Calculated properties

formula & system & theory & remark & reaction entropy at 298 K and 1 bar [J/(mol K)] & zero-point contribution to the reaction enthalpy [kJ/mol] \\
\hline
gas-phase reaction CoCp(CO) + Si(OH)(NH2)3 → CoH(OSi(NH2)3)Cp(CO) & second reactant: a molecular model of a silanol on nitride; surface modeled: silicon nitride & ωB97X-D3(BJ) & - & -203.0 & 1.9 \\
gas-phase insertion WH2Cp2 + SiCl2 → WH(SiHCl2)Cp2 & - & ωB97X-D3(BJ) & - & -173.1 & 8.6 \\
gas-phase insertion pathway from InCl3 + SiH2 to In(SiH2Cl)Cl2 & - & ωB97X-D3(BJ) & - & -138.6 & 16.5 \\
the gas-phase insertion RhCl(CO)2 + SiH2 → Rh(SiH2Cl)(CO)2 & - & ωB97X-D3(BJ) & the bond is only partly broken in the product & -164.2 & 15.4 \\